Simulation summary

* (100) orthorhombic tellurium(IV) oxide surface (Ima2), 10.4 Å film: r²SCAN (remark: doubtful: the cells may differ in a second way, such as a distortion that only some of them made, so their differences needn't come from the stated change) EA 4.2 eV
* (11-20) rhombohedral InGa3AsSb3 surface (R3m), 10.8 Å film: r2SCAN+D3(BJ)-ATM EA 4.0 eV
* YGaF6 (Fm-3m), (001) surface, 12.2 Å film: r2SCAN+D3(BJ)-ATM EA 2.9 eV
* zhangpeishanite (BaFCl), (100) face, 8.7 Å film: HSE EA 1.0 eV
* (010) orthorhombic In2AlNP2 surface (Imm2), 5.9 Å film: r2SCAN+D3(BJ) EA 4.4 eV
* InGaAl3Sb5 (R3m), (11-20) surface, 6.6 Å film: HSE EA 4.6 eV
* (100) tetragonal CaAl2Se4 surface (I422), 7.4 Å film: SCAN EA 3.1 eV
* (100) tetragonal BaCuPS4 surface (I-4), 16.9 Å film: AM05 EA 2.5 eV
* (010) cation-ordered orthorhombic zinc titanium nitride surface, 13.0 Å film: LDA EA 3.0 eV
* MgRuO4 (P2/c), (001) surface, 7.6 Å film: HSE03 (remark: doubtful) EA 6.1 eV
* (11-20) trigonal ordered GaP0.5Sb0.5 surface (P3m1), 10.2 Å film: HSE EA 3.7 eV
* (001) monoclinic YAgSnTe3 surface (P21/m), 9.4 Å film: r²SCAN EA 4.0 eV
* (010) monoclinic RbBr2Cl surface (Cm), 10.2 Å film: mTASK EA 3.8 eV
* RbScS2 (R-3m), (11-20) surface, 11.4 Å film: HISS EA 1.8 eV
* (110) monoclinic ordered GeS0.5Te0.5 surface (P21/m), 6.6 Å film: GGA-PBEsol EA 4.1 eV
* (100) monoclinic K2CdCl4 surface (C2/m), 5.7 Å film: r2SCAN+D3(BJ) EA 1.7 eV
* (11-20) trigonal ordered In0.5Ga0.5P surface (P3m1), 4.0 Å film: rev-vdW-DF2 EA 3.9 eV
* Al2GeS (I-42d), (110) surface, 7.9 Å film: WC EA 4.2 eV
* monoclinic Hf3Zr2S5Se5 (Cm), 2D sheet, 2 layers: LDA (remark: doubtful) EA 5.4 eV
* (100) tetragonal yttrium sulfofluoride surface, 3.7 Å film: GGA-PBEsol EA 3.3 eV
* SiTe (C2), sheet, 1 layer: vdW-DF-cx EA 3.7 eV
* (100) tetragonal CaMgGe surface (P4/nmm), 13.1 Å film: LDA EA 3.4 eV
* (010) monoclinic ordered Mg0.5Cd0.5Te surface (Cm), 6.9 Å film: BLYP EA 3.0 eV
* La2ZnCrO6 (R-3), (11-20) surface, 8.3 Å film: r²SCAN EA 4.7 eV
* CuC4N2H4Cl2, Hg substitutional on Cu (HgCu) in a sheet, 1 in 4: GGA-PBEsol (remark: doubtful: the cells may be in different spin or electronic states, so their differences needn't come from the stated change) EA 5.0 eV
* (100) orthorhombic K2TlPO4 surface (Imm2), 5.7 Å film: GGA-PBEsol EA 0.7 eV
* InAl2B2As5 (R3m), (11-20) surface, 3.8 Å film: GGA-PBEsol EA 4.1 eV
* triclinic In2SiS3 (P-1), 2D sheet, 2 layers: rVV10 EA 3.1 eV
* (110) beta-nickel diphosphate surface, 5.0 Å film: r2SCAN+rVV10 (remark: not the ground state) EA 5.2 eV
* (11-20) trigonal MgPb2S3 surface (P-3m1), 12.0 Å film: HISS (remark: doubtful: the cells may differ in a second way, such as a distortion that only some of them made, so their differences needn't come from the stated change) EA 3.2 eV
* InAl2NAs2 (P3m1), (11-20) surface, 3.9 Å film: TASK EA 2.7 eV
* MgZn2SSe2 (Imm2), (100) surface, 9.9 Å film: r2SCAN+D3(BJ)-ATM EA 3.3 eV